r²SCAN gives tetragonal HoClF<sub>2</sub> (P4<sub>2</sub>/mnm) a density of 4.69 g/cm³ and an energy above competing phases of 64 meV/atom.
DD-RSH-CAM with spin-orbit coupling predicts that orthorhombic Rb<sub>2</sub>AgAs (Cmcm) has a computed excess of the least direct gap over the band gap by DD-RSH-CAM of 0.00 eV.